With DFT (r2SCAN), we obtain for Nb5Ru10ZnB4 (P4/m, no. 83) a stiffness coefficient c<sub>11</sub> of 456 GPa, a stiffness coefficient c<sub>12</sub> of 195 GPa, a stiffness coefficient c<sub>13</sub> of 178 GPa, a stiffness coefficient c<sub>33</sub> of 487 GPa, a stiffness coefficient c<sub>44</sub> of 148 GPa and a stiffness coefficient c<sub>66</sub> of 150 GPa.
Calculations on Ba<sub>3</sub>Ga<sub>10</sub>GeO<sub>20</sub> (C2/m) with DFT (r2SCAN) yield an E<sub>form</sub> of -2.32 eV atom⁻¹.
Calculations on TlSmGeS<sub>4</sub> (P2<sub>1</sub>/m) with r2SCAN+rVV10 shifted to the HSE06 gap yield a b-axis refractive index at 589 nm of 2.56, a refractive index at 589 nm for light polarized at 37° to a of 2.57 and a refractive index n for 589 nm light polarised at 19° to the c axis of 2.66.
Calculations on KAgZnCl<sub>4</sub> (potassium silver zinc chloride) (P2<sub>1</sub>/m) with r2SCAN+rVV10 yield an occupation n_3p per Cl atom of 5.7 and a barycentre of the filled part of the Cl 3p band referenced to the valence band edge E<sub>v</sub> of -2.20 eV.
With DFT (r2SCAN), we obtain for Ca<sub>3</sub>NF<sub>3</sub> (Pm-3m) a η of the EFG at F of 0.00.
With r2SCAN+rVV10, we obtain for Ba<sub>5</sub>LaSe<sub>6</sub> (barium lanthanum selenide) (C2/m) a ρλ along the worst axis of 57.4 ×10⁻¹⁶ Ω m².
With DFT (r2SCAN), we obtain for intermetallic Nb<sub>2</sub>FePdSn<sub>2</sub> (I-42d) an avg. Bader vol. (Nb) of 16.1 Å3, an avg. Bader vol. (Fe) of 15.6 Å3, an avg. Bader vol. (Pd) of 21.0 Å3 and an avg. Bader vol. (Sn) of 21.8 Å3.
Calculations on wurtzite HgTe (P63mc) with r2SCAN+rVV10 yield a minimum mercury–tellurium bond distance d<sub>min</sub> of 2.83 Å.